Relaxed structures from a DFT study of these cases:
- C on Ga's site with added H near the interface of Si3N4 on the polar faces of GaN
- C on Ga's site near the interface of Si3N4 on the polar faces of GaN

They can include metastable forms and reference structures, such as a clean host or a free molecule. Learned potentials proposed many of the starting structures, and made any amorphous part.

A periodic cell (CGa74H21N146Si50, charge +3), relaxed in HSE06:
292
Lattice="11.4786 0 0 -0.4415 11.4701 0 -0.2932 -0.2245 23.9293" pbc="T T T"
H 7.183 10.294 0.023
N 10.157 1.237 0.439
N 0.026 6.627 0.534
N 9.181 4.405 0.687
N 6.988 1.968 0.827
N 3.837 2.717 0.84
N 0.757 3.568 0.834
N 6.125 4.982 0.765
N 2.166 8.856 0.822
N 10.53 9.636 0.773
N 4.299 11.092 0.78
N 1.683 0.445 0.889
N 3.048 5.774 0.922
N 8.29 7.352 0.923
N 5.256 8.078 0.898
N 7.399 10.4 1.004
Ga 8.733 2.502 1.243
Ga 10.12 7.832 1.315
Ga 9.212 10.976 1.276
Ga 6.522 0.274 1.449
Ga 0.386 1.692 1.353
Ga 5.687 3.177 1.41
Ga 10.944 4.874 1.41
Ga 4.763 6.264 1.414
Ga 1.764 7.038 1.357
Ga 0.837 10.177 1.356
Ga 3.388 0.907 1.453
Ga 2.572 4.064 1.468
Ga 7.84 5.556 1.454
Ga 3.914 9.341 1.487
Ga 6.991 8.613 1.555
N 0.349 1.744 3.34
N 8.792 2.504 3.274
N 10.962 4.829 3.339
N 10.095 7.832 3.288
N 0.817 10.123 3.34
N 9.204 10.943 3.27
N 6.526 0.194 3.409
N 3.474 0.946 3.411
N 5.648 3.259 3.378
N 2.565 3.996 3.414
N 7.87 5.544 3.383
N 4.811 6.314 3.389
N 1.686 7.087 3.351
N 3.904 9.364 3.413
N 6.994 8.609 3.468
Ga 10.517 9.643 3.871
Ga 1.679 0.454 3.952
Ga 10.083 1.236 3.965
Ga 7.008 1.995 3.951
Ga 3.9 2.731 4.03
Ga 0.796 3.512 3.993
Ga 9.206 4.262 3.977
Ga 6.098 5.024 4.02
Ga 3.022 5.801 3.969
Ga -0.058 6.596 3.99
Ga 8.339 7.327 3.992
Ga 2.12 8.859 3.994
Ga 7.446 10.425 3.981
Ga 5.217 8.082 4.052
Ga 4.341 11.155 4.057
N 10.518 9.638 5.831
N 7.009 1.978 5.935
N 9.213 4.262 5.94
N 3.016 5.802 5.943
N 1.678 0.447 5.96
N 10.095 1.207 5.957
N 3.896 2.73 5.989
N 0.802 3.513 5.957
N 6.114 5.028 5.971
N -0.074 6.589 5.963
N 8.337 7.343 5.962
N 5.209 8.096 5.995
N 2.113 8.875 5.967
N 7.46 10.406 5.96
N 4.346 11.153 6.011
Ga 10.098 7.892 6.475
Ga 0.772 10.139 6.483
Ga 9.23 10.887 6.488
Ga 6.566 0.204 6.598
Ga 3.442 0.951 6.62
Ga 0.379 1.737 6.607
Ga 8.762 2.477 6.582
Ga 5.673 3.233 6.589
Ga 2.576 4.02 6.592
Ga 10.972 4.79 6.581
Ga 7.885 5.542 6.556
Ga 4.779 6.293 6.593
Ga 1.716 7.078 6.575
Ga 6.982 8.621 6.558
Ga 3.877 9.372 6.611
N 8.803 2.423 8.544
N 5.677 3.216 8.548
N 10.984 4.861 8.539
N 7.926 5.596 8.501
N 4.788 6.283 8.544
N 1.722 7.088 8.521
N 10.189 8.276 8.537
N 6.964 8.627 8.507
N 6.614 0.151 8.568
N 3.395 0.903 8.583
N 0.39 1.743 8.583
N 2.579 4.014 8.555
N 3.801 9.36 8.558
N 0.397 10.027 8.595
N 9.511 10.613 8.576
C 10.528 9.64 8.651
Ga 9.221 4.28 9.121
Ga 6.138 5.017 9.149
Ga -0.031 6.672 9.131
Ga 8.32 7.417 9.106
Ga 5.186 8.081 9.139
Ga 10.155 1.157 9.213
Ga 7.012 1.956 9.193
Ga 3.885 2.725 9.21
Ga 0.835 3.543 9.236
Ga 3.021 5.789 9.202
Ga 2.041 8.837 9.245
Ga 7.499 10.331 9.217
Ga 4.327 11.122 9.182
Ga 1.621 0.422 9.295
N 9.21 4.334 11.043
N -0.069 6.67 11.035
N 8.369 7.4 11.005
N 10.067 1.208 11.132
N 6.156 4.988 11.1
N 5.245 8.051 11.072
N 4.297 11.087 11.111
N 1.703 0.401 11.243
N 7.002 1.959 11.154
N 3.897 2.753 11.165
N 0.831 3.537 11.224
N 3.005 5.813 11.152
N 2.111 8.862 11.184
N 7.472 10.398 11.165
Ga 10.967 4.881 11.631
Ga 6.491 0.156 11.72
Ga 8.783 2.554 11.691
Ga 7.892 5.629 11.679
Ga 4.809 6.25 11.704
Ga 10.099 7.932 11.708
Ga 7.001 8.593 11.7
Ga 3.922 9.283 11.743
Ga 3.486 0.95 11.844
Ga 0.358 1.709 11.842
Ga 5.673 3.212 11.764
Ga 1.674 7.07 11.818
Ga 2.612 4.051 11.915
N 10.553 9.768 11.856
Ga 9.134 11.014 12.001
Ga 0.933 10.12 12.133
H 3.68 1.085 13.425
H 0.233 1.529 13.384
N 8.951 2.949 13.543
N 6.125 0.027 13.556
N 10.825 5.182 13.569
N 8.119 5.787 13.609
N 5.049 6.08 13.602
N 9.977 7.703 13.603
N 6.979 8.271 13.584
N 1.406 7.142 13.743
N 4.064 8.661 13.737
N 2.966 4.286 13.813
N 5.579 3.124 13.873
N 9.028 0.02 13.979
H 0.003 4.501 13.983
N 1.626 9.824 14.011
H 6.553 3.367 14.082
Si 9.184 4.563 14.069
H 4.272 9.596 14.119
Si 8.369 7.423 14.177
Si 5.494 7.606 14.201
Si -0.19 6.793 14.287
Si 4.581 4.634 14.376
H 0.477 2.649 14.487
Si 2.405 8.339 14.509
H 9.331 10.995 14.524
Si 5.629 1.344 14.598
Si 6.964 11.198 14.646
Si 8.844 1.733 14.735
N 0.56 3.414 15.158
N 7.265 1.394 15.306
Si 2.171 3.936 15.295
Si 0.916 10.601 15.285
N 1.528 0.812 15.513
N 9.223 4.337 15.734
N 10.688 10.643 15.687
N 4.664 0.487 15.9
N 10.116 1.847 15.914
N 3.357 2.77 15.862
N 5.701 7.651 15.906
N 8.473 7.875 15.858
N 6.586 10.181 15.933
N -0.388 6.782 16.02
N 4.718 4.836 16.099
Si 10.624 3.465 16.185
N 2.817 8.034 16.186
Si -0.094 0.803 16.294
Si 3.03 1.186 16.275
H 9.037 5.112 16.355
N 1.954 5.272 16.415
Si 7.037 8.6 16.453
Si 9.808 7.588 16.911
Si 4.391 7.932 16.915
N 1.299 10.031 16.916
Si 5.275 10.88 16.93
Si 4.553 3.351 17
H 6.431 2.061 17.085
Si 3.454 5.407 17.216
Si 0.492 5.751 17.175
Si -0.355 10.199 17.314
N 4.249 9.585 17.52
N 11.074 4.219 17.623
Si 2.519 9.166 17.618
N 5.692 2.354 17.728
H 6.817 6.047 17.848
N 2.599 1.364 17.919
N 10.307 8.913 17.944
N -0.135 0.318 18.01
N 9.405 6.433 18.095
N 4.08 6.703 18.111
N 6.84 0.124 18.181
N 3.502 4.006 18.203
N 7.085 8.772 18.16
H 2.022 0.632 18.307
N 0.606 6.752 18.596
H 8.723 2.153 18.736
Si 7.934 5.992 18.806
Si 2.685 2.725 18.947
Si 7.368 10.367 18.887
N 9.659 2.213 19.122
Si 10.067 3.89 19.064
Si 5.895 1.278 19.168
N 2.119 8.844 19.341
Si 10.369 0.688 19.425
N 8.369 4.432 19.354
Si 10.57 6.522 19.386
N 8.981 10.677 19.497
Si 10.108 9.304 19.646
Si 6.508 8.129 19.727
Si 4.288 6.282 19.836
Si 1.612 7.268 19.946
N 4.985 -0.077 19.962
N 1.322 3.032 19.977
N 3.848 2.28 20.102
N 10.953 4.985 20.079
N 5.433 4.902 20.179
N 2.573 5.862 20.271
N 7.504 6.862 20.254
N 9.894 7.779 20.326
N 4.902 7.928 20.278
N 6.648 9.755 20.325
N 6.411 2.481 20.372
Si 7.12 4.046 20.446
N 2.146 0.322 20.496
Si 1.151 4.66 20.618
N -0.021 9.89 20.591
Si 1.724 10.066 20.578
Si 3.779 0.725 20.802
Si 4.907 3.361 20.763
Si 4.789 9.738 20.81
N 10.996 0.935 21.139
Si 1.136 1.598 21.055
H -0.379 10.701 21.109
N 0.693 7.361 21.545
Si 8.691 7.374 21.48
H 0.159 8.228 21.504
N 3.142 9.889 21.674
Si 7.268 10.094 21.923
N 8.373 0.281 22.15
N 7.362 4.305 22.182
N 0.784 4.828 22.325
N 8.202 8.741 22.335
N 4.513 3.633 22.416
N 9.548 6.022 22.36
N 5.535 10.147 22.409
H 7.565 0.831 22.458
N 4.075 0.938 22.477
Si 9.808 1.26 22.495
N 1.674 2.294 22.545
N 10.122 3.035 22.522
H 5.48 6.118 22.568
Si -0.168 6.229 22.636
Si 8.968 4.394 22.839
Si 5.783 4.721 22.94
Si 3.428 2.403 23.046
Si 0.377 3.349 23.038
Si 4.056 10.829 22.956
H 1.94 8.625 23.731
H 10.161 9.39 23.683
H 7.932 7.286 23.843
H 5.006 7.908 23.81

A periodic cell (CGa74H21N146Si50, charge -1), relaxed in HSE06:
292
Lattice="11.4786 0 0 -0.4415 11.4701 0 -0.2932 -0.2245 23.9293" pbc="T T T"
H 7.185 10.301 0.008
N 10.16 1.233 0.431
N 0.031 6.622 0.528
N 9.183 4.402 0.679
N 1.688 0.436 0.835
N 6.99 1.964 0.811
N 3.838 2.712 0.837
N 0.763 3.564 0.828
N 6.13 4.976 0.762
N 2.171 8.852 0.812
N 10.535 9.633 0.757
N 4.303 11.086 0.774
N 3.058 5.77 0.877
N 8.294 7.35 0.91
N 5.258 8.072 0.892
N 7.402 10.399 0.988
Ga 8.736 2.498 1.252
Ga 10.127 7.832 1.317
Ga 9.219 10.97 1.281
Ga 0.403 1.677 1.352
Ga 5.689 3.171 1.414
Ga 10.95 4.869 1.41
Ga 4.751 6.257 1.421
Ga 1.782 7.027 1.354
Ga 0.844 10.181 1.356
Ga 6.525 0.271 1.453
Ga 3.374 0.899 1.452
Ga 2.581 4.08 1.468
Ga 7.844 5.556 1.454
Ga 6.992 8.612 1.549
Ga 3.914 9.336 1.49
N 0.355 1.74 3.325
N 8.794 2.505 3.265
N 10.964 4.826 3.327
N 1.692 7.089 3.335
N 10.1 7.834 3.271
N 0.822 10.123 3.32
N 9.209 10.943 3.252
N 6.53 0.195 3.4
N 3.475 0.945 3.401
N 5.65 3.26 3.374
N 2.568 3.998 3.41
N 7.872 5.543 3.372
N 4.814 6.316 3.389
N 6.996 8.611 3.449
N 3.908 9.364 3.407
Ga 10.527 9.647 3.896
Ga 1.679 0.444 3.976
Ga 10.09 1.23 3.976
Ga 7.011 1.994 3.963
Ga 3.898 2.729 4.037
Ga 0.798 3.506 4
Ga 9.21 4.264 3.984
Ga 6.102 5.029 4.029
Ga 3.02 5.807 3.983
Ga -0.053 6.599 3.993
Ga 8.346 7.332 3.998
Ga 2.115 8.863 4.01
Ga 7.457 10.425 3.995
Ga 5.225 8.086 4.063
Ga 4.343 11.155 4.064
N 10.522 9.646 5.813
N 1.68 0.449 5.946
N 10.095 1.212 5.935
N 7.009 1.982 5.931
N 9.213 4.269 5.934
N 3.017 5.809 5.946
N -0.067 6.585 5.931
N 8.333 7.344 5.932
N 7.461 10.409 5.942
N 3.898 2.735 5.986
N 0.802 3.514 5.954
N 6.116 5.033 5.97
N 5.216 8.103 5.996
N 2.115 8.88 5.954
N 4.348 11.158 6.006
Ga 10.105 7.911 6.528
Ga 6.576 0.197 6.607
Ga 3.433 0.95 6.628
Ga 0.376 1.726 6.616
Ga 8.773 2.475 6.586
Ga 5.675 3.238 6.598
Ga 2.573 4.026 6.6
Ga 10.976 4.806 6.59
Ga 7.893 5.561 6.569
Ga 4.779 6.304 6.604
Ga 1.701 7.094 6.59
Ga 7.003 8.627 6.576
Ga 3.869 9.374 6.622
Ga 0.749 10.135 6.592
Ga 9.249 10.874 6.577
N 8.8 2.437 8.537
N 5.677 3.231 8.548
N 10.985 4.867 8.539
N 7.924 5.608 8.505
N 4.784 6.299 8.547
N 1.704 7.107 8.53
N 10.164 8.181 8.461
N 6.986 8.632 8.517
N 9.448 10.663 8.542
N 6.613 0.16 8.568
N 3.401 0.916 8.582
N 0.39 1.738 8.583
N 2.576 4.028 8.553
N 3.811 9.366 8.563
N 0.466 10.043 8.569
C 10.506 9.591 9.026
Ga 9.222 4.288 9.122
Ga -0.087 6.728 9.14
Ga 8.4 7.444 9.124
Ga 5.209 8.102 9.146
Ga 10.139 1.108 9.196
Ga 7.016 1.964 9.189
Ga 3.879 2.735 9.21
Ga 0.822 3.544 9.233
Ga 6.146 5.039 9.153
Ga 3 5.819 9.204
Ga 1.999 8.891 9.246
Ga 7.561 10.354 9.21
Ga 4.334 11.131 9.18
Ga 1.609 0.367 9.289
N 9.207 4.355 11.042
N 8.4 7.436 11.034
N 10.073 1.254 11.117
N 6.16 5.016 11.097
N 3 5.84 11.149
N -0.081 6.722 11.054
N 5.255 8.072 11.08
N 4.309 11.108 11.112
N 1.735 0.454 11.249
N 7.004 1.978 11.152
N 3.905 2.786 11.159
N 0.825 3.573 11.215
N 2.118 8.893 11.198
N 7.482 10.418 11.171
Ga 10.961 4.934 11.627
Ga 6.511 0.164 11.718
Ga 8.794 2.572 11.687
Ga 7.906 5.666 11.695
Ga 4.804 6.271 11.702
Ga 7.025 8.61 11.712
Ga 3.921 9.297 11.741
Ga 3.505 0.983 11.83
Ga 0.361 1.735 11.823
Ga 5.682 3.243 11.757
Ga 1.659 7.105 11.823
Ga 10.136 8.087 11.772
Ga 2.6 4.08 11.912
Ga 9.189 11.025 11.944
N 10.586 9.874 12.076
Ga 0.916 10.169 12.128
H 3.776 1.137 13.427
H 0.239 1.575 13.371
N 8.95 2.933 13.549
N 6.114 0.024 13.554
N 10.816 5.164 13.573
N 8.058 5.73 13.622
N 5.009 6.088 13.6
N 6.99 8.246 13.596
N 9.975 7.699 13.668
N 4.073 8.658 13.747
N 2.943 4.27 13.8
N 1.398 7.147 13.754
N 5.571 3.138 13.857
N 8.994 0.044 14.002
H -0.007 4.479 13.965
N 1.684 9.844 14.04
H 6.539 3.391 14.083
Si 9.162 4.555 14.059
H 4.274 9.594 14.125
Si 8.397 7.364 14.158
Si 5.5 7.593 14.191
Si -0.218 6.801 14.275
Si 4.55 4.638 14.351
H 0.461 2.645 14.475
Si 2.404 8.335 14.505
H 9.31 10.988 14.479
Si 5.585 1.345 14.574
Si 8.821 1.725 14.739
Si 6.947 11.209 14.652
N 0.563 3.382 15.175
N 7.225 1.404 15.314
Si 2.18 3.902 15.274
Si 0.917 10.588 15.286
N 1.517 0.801 15.529
N 9.22 4.323 15.732
N 10.688 10.631 15.7
N 3.374 2.732 15.847
N 4.651 0.457 15.909
N 10.095 1.837 15.934
N 5.693 7.638 15.907
N 8.456 7.825 15.872
N 6.58 10.171 15.934
N -0.381 6.761 16.033
N 4.702 4.822 16.088
Si 10.62 3.456 16.175
N 2.811 8.019 16.199
Si -0.106 0.793 16.287
Si 3.021 1.171 16.285
H 9.047 5.111 16.338
N 1.953 5.239 16.416
Si 7.036 8.58 16.435
Si 9.808 7.566 16.896
Si 4.385 7.918 16.911
N 1.298 10.03 16.937
Si 5.265 10.859 16.918
Si 4.536 3.331 16.983
H 6.399 2.029 17.054
Si 3.451 5.386 17.206
Si 0.497 5.737 17.165
Si -0.357 10.19 17.315
N 4.252 9.567 17.538
N 11.066 4.204 17.623
Si 2.519 9.149 17.611
N 5.688 2.344 17.722
H 6.814 6.044 17.847
N 2.596 1.352 17.933
N 10.306 8.9 17.943
N -0.146 0.308 18.017
N 9.405 6.424 18.1
N 4.079 6.683 18.112
N 6.847 0.112 18.178
N 3.508 3.995 18.208
N 7.082 8.762 18.154
H 2.034 0.616 18.332
N 0.611 6.732 18.602
H 8.754 2.134 18.652
Si 7.934 5.986 18.8
Si 2.678 2.724 18.941
Si 7.368 10.352 18.877
Si 5.909 1.27 19.149
N 9.644 2.2 19.136
Si 10.062 3.882 19.055
N 8.356 4.421 19.345
N 2.121 8.83 19.348
Si 10.364 0.677 19.424
Si 10.571 6.505 19.38
N 8.977 10.662 19.505
Si 10.11 9.287 19.638
Si 6.503 8.118 19.716
Si 4.282 6.268 19.827
Si 1.609 7.254 19.945
N 4.981 -0.071 19.956
N 1.301 3.023 19.965
N 3.808 2.291 20.134
N 10.93 4.969 20.084
N 5.431 4.896 20.186
N 7.5 6.854 20.25
N 2.571 5.85 20.279
N 9.902 7.766 20.325
N 4.899 7.917 20.277
N 6.639 9.747 20.317
N 6.396 2.473 20.365
Si 7.11 4.039 20.438
N 2.143 0.309 20.508
Si 1.127 4.649 20.61
N -0.022 9.881 20.588
Si 1.723 10.053 20.577
Si 3.775 0.727 20.801
Si 4.897 3.356 20.76
Si 4.786 9.735 20.8
Si 1.135 1.594 21.05
N 10.994 0.929 21.14
H -0.379 10.696 21.1
Si 8.693 7.366 21.467
H 0.156 8.214 21.501
N 0.701 7.354 21.555
N 3.145 9.881 21.671
Si 7.267 10.087 21.911
N 8.373 0.275 22.148
N 7.364 4.293 22.176
N 0.777 4.822 22.319
N 8.202 8.737 22.318
N 4.52 3.625 22.418
N 9.544 6.019 22.359
N 5.535 10.145 22.4
H 7.571 0.815 22.488
N 4.076 0.932 22.476
Si 9.81 1.255 22.5
N 1.678 2.298 22.534
N 10.124 3.029 22.519
H 5.492 6.109 22.566
Si -0.167 6.224 22.638
Si 8.97 4.389 22.835
Si 5.787 4.711 22.941
Si 3.428 2.399 23.045
Si 0.381 3.346 23.038
Si 4.056 10.824 22.955
H 1.947 8.62 23.723
H 10.167 9.389 23.668
H 7.939 7.278 23.831
H 4.998 7.895 23.803

A periodic cell (CGa74H22N146Si50, charge +1, net moment 1 μB), relaxed in r2SCAN:
293
Lattice="11.4786 0 0 -0.4415 11.4701 0 -0.2932 -0.2245 23.9293" pbc="T T T"
H 7.187 10.297 0.016
N 10.158 1.237 0.435
N 0.034 6.626 0.54
N 9.184 4.405 0.688
N 1.688 0.44 0.832
N 6.99 1.969 0.804
N 3.838 2.715 0.843
N 0.761 3.567 0.837
N 6.13 4.981 0.769
N 2.171 8.854 0.813
N 10.535 9.635 0.759
N 4.301 11.094 0.784
N 3.058 5.774 0.871
N 8.293 7.352 0.917
N 5.26 8.078 0.893
N 7.403 10.402 0.998
Ga 8.737 2.502 1.244
Ga 0.401 1.68 1.348
Ga 10.127 7.833 1.312
Ga 0.845 10.184 1.346
Ga 9.219 10.975 1.275
Ga 6.525 0.277 1.447
Ga 5.689 3.174 1.409
Ga 10.95 4.874 1.416
Ga 4.752 6.261 1.413
Ga 1.784 7.03 1.354
Ga 3.373 0.903 1.451
Ga 2.581 4.083 1.464
Ga 7.843 5.558 1.458
Ga 3.916 9.34 1.485
Ga 6.994 8.614 1.551
N 0.355 1.742 3.331
N 8.794 2.506 3.269
N 10.966 4.831 3.34
N 1.692 7.09 3.345
N 10.1 7.836 3.277
N 0.822 10.125 3.324
N 9.21 10.944 3.258
N 6.531 0.198 3.403
N 3.474 0.947 3.406
N 5.652 3.26 3.375
N 2.569 4 3.411
N 7.873 5.547 3.383
N 4.815 6.317 3.388
N 3.908 9.365 3.409
N 6.999 8.612 3.46
Ga 10.526 9.646 3.881
Ga 1.679 0.448 3.964
Ga 10.089 1.234 3.968
Ga 7.012 1.997 3.955
Ga 3.899 2.732 4.027
Ga 0.801 3.509 3.991
Ga 9.21 4.264 3.978
Ga 6.101 5.029 4.02
Ga 3.023 5.807 3.973
Ga -0.055 6.604 3.994
Ga 8.349 7.334 3.998
Ga 2.118 8.864 3.998
Ga 7.456 10.428 3.985
Ga 5.224 8.085 4.053
Ga 4.344 11.157 4.053
N 10.523 9.645 5.816
N 10.095 1.21 5.945
N 7.011 1.983 5.933
N 9.215 4.267 5.938
N 3.018 5.808 5.944
N 7.464 10.412 5.949
N 1.68 0.449 5.952
N 3.899 2.736 5.985
N 0.804 3.514 5.955
N 6.117 5.033 5.969
N -0.073 6.593 5.953
N 8.344 7.348 5.953
N 5.217 8.101 5.994
N 2.116 8.882 5.958
N 4.349 11.158 6.005
Ga 10.107 7.915 6.52
Ga 0.76 10.139 6.541
Ga 9.245 10.881 6.535
Ga 6.572 0.202 6.594
Ga 3.439 0.954 6.614
Ga 0.378 1.733 6.606
Ga 8.77 2.478 6.579
Ga 5.675 3.238 6.588
Ga 2.576 4.024 6.591
Ga 10.976 4.8 6.58
Ga 7.89 5.554 6.556
Ga 4.781 6.3 6.592
Ga 1.711 7.09 6.576
Ga 6.996 8.628 6.561
Ga 3.876 9.375 6.605
N 8.799 2.434 8.541
N 5.676 3.225 8.545
N 10.986 4.859 8.538
N 7.923 5.599 8.5
N 4.788 6.291 8.542
N 1.714 7.1 8.524
N 10.174 8.203 8.486
N 6.981 8.633 8.512
N 0.484 10.059 8.528
N 9.451 10.679 8.513
N 6.611 0.16 8.565
N 3.403 0.914 8.578
N 0.388 1.739 8.587
N 2.577 4.021 8.552
N 3.815 9.364 8.553
C 10.529 9.648 8.909
Ga 9.221 4.285 9.117
Ga 6.141 5.027 9.147
Ga -0.06 6.691 9.121
Ga 8.363 7.423 9.101
Ga 5.202 8.091 9.133
Ga 10.136 1.138 9.197
Ga 7.01 1.964 9.186
Ga 3.883 2.732 9.206
Ga 0.829 3.539 9.232
Ga 3.011 5.804 9.195
Ga 2.034 8.871 9.226
Ga 7.529 10.355 9.199
Ga 4.332 11.129 9.171
Ga 1.628 0.394 9.272
H 10.525 9.657 10.013
N 9.208 4.338 11.039
N -0.069 6.675 11.039
N 8.373 7.403 11.013
N 10.068 1.204 11.132
N 6.15 4.994 11.096
N 3 5.817 11.141
N 5.249 8.057 11.066
N 4.292 11.095 11.104
N 1.699 0.401 11.241
N 7.002 1.964 11.151
N 3.895 2.759 11.158
N 0.827 3.536 11.225
N 2.113 8.867 11.183
N 7.473 10.402 11.167
Ga 10.967 4.884 11.634
Ga 6.486 0.16 11.714
Ga 8.784 2.561 11.685
Ga 7.883 5.63 11.694
Ga 4.8 6.257 11.701
Ga 7.004 8.595 11.701
Ga 3.929 9.287 11.738
Ga 3.484 0.963 11.838
Ga 0.357 1.711 11.841
Ga 5.67 3.22 11.763
Ga 1.676 7.071 11.819
Ga 10.091 7.889 11.763
Ga 2.606 4.059 11.922
N 10.553 9.768 11.92
Ga 9.097 11.046 12.03
Ga 0.984 10.136 12.155
H 3.678 1.088 13.415
H 0.229 1.518 13.377
N 8.962 2.945 13.54
N 6.117 0.026 13.552
N 10.815 5.2 13.57
N 8.097 5.773 13.612
N 5.022 6.102 13.594
N 6.99 8.275 13.584
N 1.408 7.149 13.739
N 9.995 7.779 13.651
N 4.07 8.679 13.735
N 2.953 4.282 13.794
N 5.578 3.137 13.855
N 9.026 0.011 13.983
H 0.002 4.524 13.984
N 1.634 9.835 14.017
H 6.551 3.39 14.071
Si 9.168 4.57 14.066
H 4.273 9.617 14.116
Si 8.39 7.409 14.165
Si 5.5 7.61 14.194
Si -0.195 6.823 14.285
Si 4.559 4.652 14.355
H 0.458 2.653 14.46
Si 2.41 8.334 14.504
H 9.327 10.983 14.535
Si 5.612 1.349 14.596
Si 6.955 11.194 14.645
Si 8.837 1.738 14.736
N 0.558 3.403 15.147
N 7.258 1.396 15.303
Si 2.182 3.907 15.267
Si 0.913 10.603 15.29
N 1.523 0.811 15.519
N 9.216 4.328 15.732
N 10.681 10.641 15.688
N 3.378 2.74 15.842
N 4.663 0.462 15.905
N 10.106 1.842 15.92
N 5.698 7.652 15.903
N 8.468 7.854 15.862
N 6.59 10.175 15.933
N -0.379 6.783 16.024
N 4.715 4.834 16.084
Si 10.626 3.464 16.177
N 2.814 8.034 16.182
Si -0.099 0.804 16.298
Si 3.028 1.181 16.284
H 9.031 5.107 16.351
N 1.958 5.255 16.396
Si 7.04 8.588 16.452
Si 9.808 7.58 16.906
Si 4.385 7.924 16.912
N 1.294 10.025 16.921
Si 5.272 10.865 16.931
Si 4.546 3.343 16.985
H 6.435 2.068 17.079
Si 3.454 5.394 17.205
Si 0.509 5.747 17.166
Si -0.362 10.194 17.315
N 4.253 9.575 17.536
N 11.079 4.208 17.618
Si 2.518 9.162 17.622
N 5.7 2.362 17.727
H 6.816 6.04 17.84
N 2.602 1.353 17.93
N 10.301 8.911 17.947
N -0.142 0.314 18.014
N 9.402 6.428 18.092
N 4.076 6.693 18.107
N 6.856 0.119 18.179
N 3.499 4.001 18.197
N 7.087 8.765 18.159
H 2.062 0.608 18.345
N 0.612 6.745 18.595
H 8.736 2.137 18.674
Si 7.93 5.986 18.801
Si 2.678 2.73 18.94
Si 7.374 10.358 18.889
N 9.646 2.202 19.125
Si 10.065 3.881 19.059
Si 5.914 1.273 19.161
N 8.359 4.421 19.342
N 2.116 8.843 19.349
Si 10.363 0.682 19.428
Si 10.572 6.507 19.379
N 8.982 10.667 19.509
Si 6.505 8.121 19.728
Si 10.112 9.291 19.654
Si 4.284 6.271 19.834
N 4.98 -0.071 19.957
N 1.303 3.023 19.966
Si 1.612 7.263 19.953
N 3.821 2.296 20.121
N 10.934 4.972 20.08
N 5.433 4.897 20.173
N 2.572 5.854 20.277
N 7.503 6.857 20.252
N 9.904 7.765 20.324
N 4.898 7.919 20.281
N 6.643 9.75 20.324
N 6.406 2.468 20.378
Si 7.119 4.034 20.443
N 2.146 0.316 20.511
Si 1.132 4.648 20.616
N -0.025 9.885 20.604
Si 1.722 10.06 20.593
Si 3.779 0.737 20.8
Si 4.901 3.363 20.763
Si 4.784 9.732 20.811
N 10.992 0.934 21.139
Si 1.134 1.595 21.056
H -0.384 10.7 21.118
Si 8.698 7.369 21.476
H 0.17 8.23 21.527
N 0.71 7.365 21.568
N 3.14 9.873 21.686
Si 7.266 10.094 21.922
N 8.365 0.286 22.143
N 7.365 4.301 22.181
N 0.781 4.827 22.324
N 8.211 8.745 22.325
N 4.517 3.636 22.419
N 9.55 6.024 22.367
N 5.534 10.146 22.412
H 7.561 0.83 22.481
N 4.08 0.939 22.477
Si 9.804 1.262 22.495
N 1.677 2.299 22.54
N 10.123 3.036 22.519
H 5.496 6.122 22.571
Si -0.159 6.233 22.647
Si 8.971 4.396 22.839
Si 5.787 4.723 22.946
Si 3.429 2.405 23.049
Si 0.383 3.351 23.043
Si 4.053 10.827 22.962
H 1.949 8.618 23.721
H 10.165 9.391 23.667
H 7.932 7.277 23.835
H 5.004 7.905 23.802
